DFT results

H1 Li4 N1 (110) (I41/a, No. 88), film 8.5 angstroms in thickness
functional: r²SCAN
computed band gap Eg: 2.23 eV

As1 In1, slab model of the (110) surface, approximately 11 Å thick, with Sb on the outermost As sites
functional: HSE
computed band gap Eg: 0.99 eV

Hg2 S5 Zn3 (11-20) (R3m, No. 160), film 3.9 angstroms in thickness
functional: GGA-PBEsol
computed band gap Eg: 2.01 eV

Ge1 Si1 W1 (I4mm, No. 107)
functional: SCAN
computed band gap Eg: 0.00 eV